DFT results

transition-state theory on rev-vdW-DF2//r²SCAN+rVV10 gives 2,2,6,6-tetramethyl-3,5-heptanedione (enol) adsorbed on methylated amorphous SiO2 as a model for SiOCH, with 2.8 Si–CH3 nm⁻² and 1.4 OH nm⁻² (1.45 nm² cell) (remark: not checked against measurements; one patch of a glass that a learned potential made; the slab may have a lower form) an Arrhenius E_a for molecular desorption at 250 °C of 0.89 eV, a log10 of the molecular desorption rate constant in s⁻¹ at 150 °C of 8.2, a log10 of the molecular desorption rate constant in s⁻¹ at 250 °C of 10.3, a log10 of the molecular desorption rate constant in s⁻¹ at 350 °C of 11.6 and a log10 of the molecular desorption rate constant in s⁻¹ at 450 °C of 12.6.

HSE06 on r²SCAN geometries gives an O vacancy (charge +1; the missing O was bonded to 3 In; nearest metals In at 1.8 Å, In at 2.0 Å, In at 2.2 Å, Zn at 3.2 Å and Zn at 3.4 Å) in a-InGaZnO4 at a low density of 4.75 g/cm³ (remark: not checked against measurements; a learned potential made the glass; this form is never the stable one in HSE06) an In, Ga and H hyperfine-induced ESR width (SD of the full spectrum about its centre) of 263.1 mT, an RMS field spread σ_B of the whole In, Ga and H EPR hyperfine pattern about its center of gravity (largest single-nucleus contribution excluded) of 59.2 mT and a spin-density participation ratio normalised to a cell of about 170 atoms of 0.046.